DFT results

crystal; symmetry; functional; permittivity at 633 nm (ε1); permittivity at 633 nm (ε2)
Pt8ZnAl2; C2/m; DFT-r2SCAN; -7.9; 25
BCCuY; P4/nmm; DFT-r2SCAN; -0.89; 15
VW2; I4/mmm; DFT-r2SCAN; -1.1; 25
Co3Fe4; R-3m; DFT-r2SCAN; -5.4; 19
IrPtRhZr; Pmmm; DFT-r2SCAN; 6.9; 19
LaAu5Si2; Immm; DFT-r2SCAN; -3.3; 18
Heusler AlCu2Sc; -; DFT-r2SCAN; -5.9; 16
Pd6Sb3Sr2; P-62m; DFT-r2SCAN; 1.4; 19
HInK; R-3m; r2SCAN+rVV10; 7.6; 9.8
PdTaZn2; P4/mmm; DFT-r2SCAN; -5.6; 13
BaSn2Sb2; I4/mmm; r2SCAN+rVV10; 5.9; 20
Cu3Te2; P-42_1m; DFT-r2SCAN; 4.8; 4.1
CaIn6Sn2; P-3m1; DFT-r2SCAN; -35; 24
InLa5S4; I4/m; r2SCAN+rVV10; -1.2; 7.3
CuGa2Se4; P-42m; DFT-r2SCAN; 4.8; 1.5
Hf2MoRu; P4/mmm; DFT-r2SCAN; -3.2; 21
Ni2ScY; Fm-3m; DFT-r2SCAN; -0.61; 9.0
CoPt; C2/m; DFT-r2SCAN; -13; 28
CaIn2Mg5; Immm; DFT-r2SCAN; -17; 32
HfCo2RuB; P4/mmm; DFT-r2SCAN; 16; 20
Ag2SbSc; P4/mmm; DFT-r2SCAN; 1.1; 24
AgPtSb; F-43m; DFT-r2SCAN; -6.9; 3.8
ZrTiMo; Imma; DFT-r2SCAN; 4.4; 32
Cu2ZnZr; P6_3/mmc; DFT-r2SCAN; 7.6; 15
Ca2CuIr3Si4; P-4m2; DFT-r2SCAN; -14; 11
ordered Ba0.75Ca0.25Pt2; R3m; DFT-r2SCAN; 1.1; 29
Ga6Mg2Sc; P6/mmm; DFT-r2SCAN; -14; 34
Au3Rb2; Immm; DFT-r2SCAN; 0.94; 8.5
SrLa2Ni4Ga2; C2/m; DFT-r2SCAN; -1.2; 18
MgRh2Si; Fm-3m; DFT-r2SCAN; 2.5; 15
ordered Zn2Ga0.5Al0.5; F-43m; DFT-r2SCAN; -53; 16
AlHPuSi; P-6m2; DFT-r2SCAN; 11; 15